{"compound": "Ti3Ir4In", "space_group": "P4/mmm", "system": "Cd atom occupying an In lattice site, 1 in 4", "method": "DFT-r2SCAN", "substitution energy E_sub [eV]": 0.5}